formula  symmetry  system  theory  computed band-gap energy [eV]
monoclinic TiSn4S9Se  Cm  free-standing 2D crystal, 2 ML  r2SCAN+rVV10  0.54
(11-20)-oriented rhombohedral Hf2CSn surface  R3m  slab thickness = 4.9 Å  HSEsol  0.00
Sc3AuAl2  -  (110) film, about 10 Å thick, with Zn for the outermost Al  HISS+SOC  0.00
(11-20)-oriented rhombohedral LiRuO3 surface  R-3c  slab thickness = 10.1 Å  optPBE-vdW  0.00
(100)-oriented orthorhombic KPbF2Br surface  Cmcm  slab thickness = 8.9 Å  PBEsol  3.95
monoclinic V2MoTe6  C2/m  -  LDA  0.00
orthorhombic MgYPd  Pnma  -  r2SCAN  0.00
monoclinic LiBa2AlS4  P2_1/m  -  r2SCAN+D4  2.65
(101)-oriented tetragonal Ta4CoAl surface  P4/mcc  slab thickness = 7.8 Å  HSE06  0.00
tetragonal B2CSe  I-42d  -  HSE06  1.59
(001)-oriented orthorhombic Ru6Al5P surface  Immm  slab thickness = 18.8 Å  HSE06  0.00
orthorhombic SrMgAg  Pnma  -  HSEsol  0.00
(010)-oriented monoclinic Au4Cu5Zn surface  C2/m  slab thickness = 7.7 Å  HSE06  0.00
(11-20)-oriented rhombohedral BaAg2Al surface  R-3m  slab thickness = 11.4 Å  HISS+SOC  0.00
Ca2Pd2Bi  P4/mbm  (100) surface, 11.6 Å film  r2SCAN  0.00
BaAuNiSn2  -  (100) film, about 9 Å thick (on the ordered crystal's own axes), with Ge for the outermost Sn  HSE06  0.00
Sr3Fe2SnO9  P-3m1  -  HSE06  0.00
tetragonal Rh2InSn  I4/mmm  -  PBEsol  0.00
monoclinic Co3NiCu2  Pm  -  r2SCAN+rVV10  0.00
tetragonal Zr8GaCo3  P422  -  PBEsol  0.00
trigonal NbWSi2C4  P3m1  -  HISS  0.00
(100)-oriented monoclinic Sc5GeSe5 surface  C2/m  slab thickness = 11.4 Å  r2SCAN  0.00
hexagonal TaCu2  P6/mmm  -  vdW-DF3-opt1  0.00
(11-20)-oriented rhombohedral In3Al2Sb5 surface  R3m  slab thickness = 4.5 Å  WC  1.29
(100)-oriented orthorhombic MgNiIn surface  Pnma  slab thickness = 4.3 Å  HSE12s+SOC  0.00
(11-20)-oriented trigonal Y2SSeH2 surface  P-3m1  slab thickness = 7.5 Å  optB88-vdW  1.99
(100)-oriented tetragonal NpAsS surface  P4/nmm  slab thickness = 7.6 Å  PBEsol+D3(BJ)  0.00
(11-20)-oriented rhombohedral HgGaSbTe surface  R3m  slab thickness = 4.4 Å  N12-SX  1.80
(11-20)-oriented trigonal Lu2O2Se surface  P-3m1  slab thickness = 7.4 Å  HSE06  2.85
(100)-oriented tetragonal YFeB surface  P4/nmm  slab thickness = 8.8 Å  PBEsol  0.00
(010)-oriented monoclinic AgTl2CrCl6 surface  C2/m  slab thickness = 10.3 Å  HSE06  3.05
monoclinic RhSbSe4  C2/m  free-standing 2D crystal, 3 ML  r2SCAN+D3(BJ)  0.72